DFT results

| Compound | Symmetry | System | Functional | Remark | Result |
|---|---|---|---|---|---|
| AlB3CaO7 | Cmme | - | r²SCAN | - | calculated widest gap near the Fermi level 5.936 eV; calculated gap between filled and empty levels 5.936 eV |
| ordered AlAs0.6Sb0.4(100) surface | Imm2 | 8.3 Å film | HSE06 | - | mean distance to the nearest neighbour 2.481 Å; distance between the film's outermost nuclei 7.093 Å; shortest distance between two atoms 2.427 Å |
| aluminum selenide (Al2Se3) | I41md | In_Al, 1 in 16 | HSE06 | doubtful: it includes the strain energy of another functional's geometry | substitution energy 0.89 eV |
| intermetallic Ta8Cr(110) surface | I4/mmm | 20.6 Å film | r2SCAN+rVV10 | - | work function 4.96 eV |
| yttrium gallium silicide (Y2GaSi2) | - | (100) surface slab, about 8 Å thick (on the ordered crystal's own axes) | HISS | - | density of states within about 0.2 eV of the Fermi level 0.363 states/eV per atom |
| intermetallic Mg6CoSn2 | P-62m | neutral Sn_Mg (8-fold site), 27-atom cell, from the pure elements | vdW-DF-cx | doubtful: it includes the strain energy of another functional's geometry | defect formation energy -0.40 eV |
| Ga4In2S3Te3 | - | Sb_Te (next to 1 Ga and 2 In) in a sheet, 11.1% Sb | HSE06 | doubtful | work function 5.05 eV |
| YRh5SnP2 | P4/mmm | neutral P vacancy, 36-atom cell | PBEsol | - | density of states within about 0.4 eV of the Fermi level 0.540 states/eV per atom |